Simulation summary

Q: What does r2SCAN give for an O vacancy with added F near the interface of SiO2 on Si0.75Ge0.25(001) strained to Si (1.8 Å into the amorphous SiO2 from interface 1) (remark: one site in one model; the same calculation in HSE06 missed its lab check)?
A: The transition level above valence band of Si0.75Ge0.25 (0/-1) is 0.52 eV.

Q: What does TASK give for a Si dangling bond (backed by two Ge and one Si) with B in place of the Si near the interface of HfO2/SiO2 on Si0.75Ge0.25(001) strained to Si (0.6 Å into the Si0.75Ge0.25 from interface 4, the lower (001) face of Si0.75Ge0.25 against SiO2) (remark: one site in one model; the same calculation in HSE06 missed its lab check)?
A: The transition level above valence band of Si0.75Ge0.25 (0/-1) is 0.51 eV.